Calculated properties

| Formula | System | Method | Remark | Ba solution energy with rock-salt BaO as the Ba source and monoclinic ZrO₂ as the sink [eV per Ba] | Change in the vacuum level difference across the slab relative to the undoped slab (surface closer to the dopants minus surface farther away) [eV] |
|---|---|---|---|---|---|
| free-standing (001) slab of monoclinic (P21/c) ZrO₂ with 6 cation layers | 2×1 cell, bare, 1 Ba and 1 V_O per 54 Å² cell with Ba substituted for Zr, dopants in the outermost cation layer | PBEsol on r2SCAN+rVV10 geometries | not checked against measurements | -1.463 | -2.12 |